DFT results

Formula  Symmetry  Theory  N(E) within ~0.2 eV of EF [states/eV per atom]  Polycrystalline shear modulus in the Voigt-Reuss-Hill approximation [GPa]  Young's modulus E in the Hill approximation [GPa]  Elastic stiffness constant C11 [GPa]  Elastic stiffness constant C12 [GPa]  Elastic stiffness constant C13 [GPa]
CaCoGeSi2  I4mm  DFT-HSE06  0.256  39.52  105.7  141.0  93.14  78.33